Simulation summary

crystal; symmetry; functional; remark; directionally averaged hole effective mass (harmonic mean) [mₑ]
Rb3KI8; Cm; rev-vdW-DF2; doubtful; 0.226
CdPb3SSe3; Cm, monoclinic; GLLB-SC; -; 0.297